Q: What does PET-OMat-S (machine-learned potential) give for TaTiMn in Imma, no. 74?
A: The shear modulus (Hill average) is 92.95 GPa, the Young's modulus (Hill average) is 242.1 GPa, the Poisson's ratio (Hill average) is 0.302, the longitudinal speed of sound in a polycrystal is 5.599 km/s, the transverse speed of sound in a polycrystal is 2.980 km/s and the elastic Debye temperature is 401.9 K.

Q: What does r²SCAN give for SrRhZnAl2 in I4mm, no. 107?
A: The density of states within about 0.2 eV of the Fermi level is 0.509 states/eV per atom.